PBE run on Al2 W1 (Fm-3m, no. 225) finished: electronic DOS in a window of about ±0.2 eV centered on the Fermi energy = 1.152 states/eV per atom, Fermi velocity averaged over the Fermi surface = 3.758 10⁵ m/s
rev-vdW-DF2 run on Ga1 Ge2 Sb1 Te5 (P3m1, no. 156), (0001) biaxial strain, ε = -1.5% finished: electronic DOS in a window of about ±0.2 eV centered on the Fermi energy = 0.338 states/eV per atom, energy relative to the unstrained structure = 3.148 meV atom⁻¹, average of the two in-plane principal stresses (tension taken as positive) = -1.042 GPa
r2SCAN run on 2H-TaS2 (P63/mmc) finished: electronic DOS in a window of about ±0.2 eV centered on the Fermi energy = 0.723 states/eV per atom
LDA run on gamma-ZrH (P42/mmc) finished: electronic DOS in a window of about ±0.2 eV centered on the Fermi energy = 0.521 states/eV per atom, Fermi velocity averaged over the Fermi surface = 3.764 10⁵ m/s
PBEsol run on YPt2InP (P4/nmm) finished: electronic DOS in a window of about ±0.2 eV centered on the Fermi energy = 0.630 states/eV per atom
LDA run on Ge2 Ni1 Pd1 (Pmn21, no. 31), +1% [001] uniaxial strain, lateral dimensions fixed finished: electronic DOS in a window of about ±0.2 eV centered on the Fermi energy = 0.343 states/eV per atom
PBE run on CoNiZnSn (P4mm), +2.4% biaxial strain in the (001) plane finished: electronic DOS in a window of about ±0.2 eV centered on the Fermi energy = 0.582 states/eV per atom, electron spin polarization in an energy window around E_F = 7.97 %, maximum local spin moment = 0.692 Bohr magnetons, energy relative to the unstrained structure = 8.537 meV atom⁻¹, average of the two in-plane principal stresses (tension taken as positive) = 3.836 GPa
PW91 run on As4 Mo3 Ta1 (P-6m2, no. 187), +2% uniaxial strain parallel to [0001] finished: electronic DOS in a window of about ±0.2 eV centered on the Fermi energy = 0.400 states/eV per atom
vdW-DF2 run on Pt1 S4 V1 (C2/m, no. 12), at the lattice parameters of VPtSe4 finished: electronic DOS in a window of about ±0.2 eV centered on the Fermi energy = 0.458 states/eV per atom, electron spin polarization in an energy window around E_F = 68.69 %, maximum local spin moment = 1.311 Bohr magnetons
optB88-vdW run on Pt1 Se4 Zr1 (P2/m, no. 10), under 8 GPa pressure (remark: doubtful) finished: electronic DOS in a window of about ±0.2 eV centered on the Fermi energy = 0.150 states/eV per atom
vdW-DF-C09 run on C1 Ge3 (P3m1, no. 156), at the lattice parameters of Si3C finished: electronic DOS in a window of about ±0.2 eV centered on the Fermi energy = 0.214 states/eV per atom, Fermi velocity averaged over the Fermi surface = 5.895 10⁵ m/s
r2SCAN run on Ag5 Mg3 Y2 (Amm2, no. 38), at the lattice parameters of Y2Mg3Cd5 finished: electronic DOS in a window of about ±0.2 eV centered on the Fermi energy = 0.662 states/eV per atom
r²SCAN+rVV10 run on Cd2SeTe (R-3m) finished: electronic DOS in a window of about ±0.2 eV centered on the Fermi energy = 0.218 states/eV per atom, Fermi velocity averaged over the Fermi surface = 4.321 10⁵ m/s
PBE run on Ga2 S3 (R-3c, no. 167), at the lattice parameters of In2S3 (remark: doubtful) finished: electronic DOS in a window of about ±0.2 eV centered on the Fermi energy = 0.025 states/eV per atom
RPBE run on Ti4GaC2Bi (P-6m2), +1.5% uniaxial strain along [0001] finished: electronic DOS in a window of about ±0.2 eV centered on the Fermi energy = 0.501 states/eV per atom, energy relative to the unstrained structure = 1.441 meV atom⁻¹, uniaxial tensile stress (negative in compression) = 2.588 GPa
r2SCAN run on Ag1 Nb3 (Pm-3m, no. 221), at the lattice parameters of Zr3Ag finished: electronic DOS in a window of about ±0.2 eV centered on the Fermi energy = 1.611 states/eV per atom, Fermi velocity averaged over the Fermi surface = 2.993 10⁵ m/s
PBE run on Cr3 N1 Pt1 (Pm-3m, no. 221), (111) biaxial strain, ε = +2.4% finished: electronic DOS in a window of about ±0.2 eV centered on the Fermi energy = 1.308 states/eV per atom, electron spin polarization in an energy window around E_F = 3.93 %, maximum local spin moment = 0.562 Bohr magnetons, energy relative to the unstrained structure = 17.67 meV atom⁻¹, average of the two in-plane principal stresses (tension taken as positive) = 10.29 GPa
r2SCAN run on O6 Ru1 Sr2 Zr1 (I4/m, no. 87), under biaxial strain of +3.6% in the (001) plane, other dimensions fixed finished: electronic DOS in a window of about ±0.2 eV centered on the Fermi energy = 0.271 states/eV per atom, electron spin polarization in an energy window around E_F = -100 %, maximum local spin moment = 1.475 Bohr magnetons, energy relative to the unstrained structure = 36.58 meV atom⁻¹, average of the two in-plane principal stresses (tension taken as positive) = 11.60 GPa
LDA run on TiMoCo4 (F-43m), +0.5% uniaxial strain along [111] finished: electronic DOS in a window of about ±0.2 eV centered on the Fermi energy = 1.746 states/eV per atom
PBE run on W, (001) biaxial strain, ε = -2% finished: electronic DOS in a window of about ±0.2 eV centered on the Fermi energy = 0.453 states/eV per atom, Fermi velocity averaged over the Fermi surface = 8.184 10⁵ m/s, average of the two in-plane principal stresses (tension taken as positive) = -11.71 GPa
AM05 run on rock-salt YSb (Fm-3m) finished: electronic DOS in a window of about ±0.2 eV centered on the Fermi energy = 0.147 states/eV per atom, G_VRH = 38.68 GPa, Hill-averaged Young's modulus = 97.44 GPa, elastic modulus C11 = 167.2 GPa, elastic modulus C12 = 17.72 GPa, elastic modulus C44 = 24.07 GPa
PBEsol run on Si2CGe (R3m) finished: electronic DOS in a window of about ±0.2 eV centered on the Fermi energy = 0.234 states/eV per atom, Fermi velocity averaged over the Fermi surface = 8.121 10⁵ m/s
PBEsol run on Bi1 Ga1 Sn1 Te4 (R3m, no. 160) finished: electronic DOS in a window of about ±0.2 eV centered on the Fermi energy = 0.368 states/eV per atom
PW91 run on C1 Ti1 (P3m1, no. 156) finished: electronic DOS in a window of about ±0.2 eV centered on the Fermi energy = 0.561 states/eV per atom
PBE+D3(BJ) run on Ga1 Se4 Ta1 (P2/m, no. 10), -1.5% uniaxial strain parallel to [001] finished: electronic DOS in a window of about ±0.2 eV centered on the Fermi energy = 0.299 states/eV per atom, energy relative to the unstrained structure = 1.391 meV atom⁻¹, uniaxial tensile stress (negative in compression) = -1.234 GPa
PBEsol run on Mo1 Nb1 O4 (Cmmm, no. 65) finished: electronic DOS in a window of about ±0.2 eV centered on the Fermi energy = 0.589 states/eV per atom
PBEsol run on N3 Nb1 Ta2 (P-6, no. 174), (10-10) biaxial strain, ε = -0.5% (remark: doubtful) finished: electronic DOS in a window of about ±0.2 eV centered on the Fermi energy = 0.105 states/eV per atom
rev-vdW-DF2 run on Al1 Cu1 Rh1 (P3m1, no. 156), under 9 GPa pressure finished: electronic DOS in a window of about ±0.2 eV centered on the Fermi energy = 0.439 states/eV per atom, Fermi velocity averaged over the Fermi surface = 5.693 10⁵ m/s
PBEsol run on Hf2SnC MAX phase finished: electronic DOS in a window of about ±0.2 eV centered on the Fermi energy = 0.375 states/eV per atom
PBEsol run on cubic perovskite CdTiO3 finished: electronic DOS in a window of about ±0.2 eV centered on the Fermi energy = 0.017 states/eV per atom
PBE run on Al3 Cu3 Ni2 (P4mm, no. 99) finished: electronic DOS in a window of about ±0.2 eV centered on the Fermi energy = 0.396 states/eV per atom
PBE run on Ni3 Pd3 Sn2 (Pmm2, no. 25) finished: electronic DOS in a window of about ±0.2 eV centered on the Fermi energy = 0.587 states/eV per atom